| Formula | Symmetry | Method | Colour CIELAB (L*) | Colour CIELAB (a*) | Colour CIELAB (b*) | Colour CIELAB (C*) |
|---|---|---|---|---|---|---|
| monoclinic TlCuSbSe₃ | P2₁/m | r2SCAN+rVV10 | 70 | 1 | -4 | 4 |